DFT results

delafossite copper indium oxide [R3̄m] was studied in r2SCAN+D3 (remark: the highest polar mode's), where its zone-center TO phonon frequency equals 625 cm^-1.